Simulation summary

formula	symmetry	case	functional	result
NpTe	Pm-3m	-	PBEsol+D3(BJ)	volume per atom 23.6 Å³/atom
orthorhombic Mo2Co5Rh	Amm2	+2% biaxial strain parallel to (010)	PBEsol	magnetic moment per atom 0.23 μB per atom
orthorhombic IrCuN4	Cmmm	-	HISS	volume per atom 9.9 Å³/atom
ScBr2I	C2/m	+2.4% biaxial strain in the (001) plane	PET-MAD-S 1.6+D3(BJ) (machine-learned potential)	elastic strain energy 5.464 meV atom⁻¹; mean biaxial stress (tension positive) 1.052 GPa